DFT results

According to r2SCAN+rVV10, the band of the antisymmetric Si-O stretch of O bonded to C and Si (mixed with the O-C stretch of CH3 bonded to O; one mode per cell) at the reacting site after the step O-H* + SiPh(OMe)3 → O-SiPh(OMe)2* + MeOH on amorphous SiO2 surface with 4.1 OH groups per nm² (in-plane cell area of 1.5 nm²) (remark: not checked against measurements; one small patch, and a learned potential made the glass; the product may have lower forms) has an infrared intensity per cell for polarization perpendicular to the surface of 30 km/mol.